formula & theory & reaction entropy at 298 K and 1 bar [J/(mol K)] & zero-point contribution to the reaction enthalpy [kJ/mol] \\
\hline
homogeneous gas-phase silylation step SiCl(CH₃)₃ + SiH₄ → CH₃SiCl(CH₃)SiH₃ + CH₄ & ωB97X-D3(BJ) & 14.1 & 4.4 \\
gas-phase reaction BCl₃ + NH₃ → BCl₂NH₂ + HCl & ωB97X-D3(BJ) & -1.4 & -2.8 \\